DFT results

With DFT-HSE06, we obtain for Nb$_{4}$P$_{2}$S$_{21}$ (C2, monoclinic) a theoretical VBM–CBM gap of 2.17 eV. With r²SCAN, against HSE06's band edges, we obtain for a Cd-on-Ag substitution in AgNaF$_{2}$ (R-3m, rhombohedral) an acceptor energy level E$_{A}$ measured from the top of the valence band of 3.37 eV. Calculations on Zr$_{3}$HfO (Pm-3m, cubic) with DFT-r2SCAN yield a formation energy per atom of -1.18 eV per atom. With DFT-r2SCAN, we obtain for AlV$_{2}$B$_{6}$ (R3m, rhombohedral) a magnetic moment of 0.00 μ_B/atom. With DFT-r2SCAN, we obtain for TaMnSi4 (P4/mmm) (remark: the magnetic order is undecided) a largest atom-resolved magnetic moment of 1.73 Bohr magnetons, a magnetisation μ$_{0M}$ of 0.00 T, an absolute value of the spin polarization at E$_{F}$ of 0.00 % and an energetic preference for ferromagnetism over the lowest-lying alternative ordering of -3 meV per magnetic atom. Calculations on ordered Ba$_{0.5}$Sr$_{0.5}$O (R-3m, rhombohedral) with r²SCAN+rVV10 yield a formation energy per atom of -2.92 eV per atom. With DFT-PBEsol, we obtain for KS$_{9}$ (C2, monoclinic) a B$_{0}$ of 5 GPa. Calculations on Cu$_{2}$O(201) (Cmme, orthorhombic) with r²SCAN+U+rVV10 yield an E$_{surf}$ of 0.96 J/m². With HSEsol, we obtain for GaNdSrO$_{4}$ (Aem2, orthorhombic) (remark: 4f levels left out) a theoretical VBM–CBM gap of 5.11 eV. With HSE06+D3, we obtain for Ba2CuMgO2TeF (P4/nmm) a theoretical smallest direct gap of 2.11 eV, a theoretical fundamental gap including spin–orbit effects of 1.87 eV, a crystallographic density D$_{x}$ of 6.29 g cm⁻³ and an energy relative to the most stable decomposition products of 80 meV atom⁻¹. With DFT-HSE06, we obtain for orthorhombic VLaO$_{3}$ a crystallographic density D$_{x}$ of 6.56 g cm⁻³ and an energy relative to the most stable decomposition products of -71 meV atom⁻¹. Calculations on Ca5Tb4Ge10 (Amm2) with DFT-r2SCAN yield a crystallographic density D$_{x}$ of 5.82 g cm⁻³ and a total density of states (TDOS) at E$_{F}$ of 0.399 per eV per atom.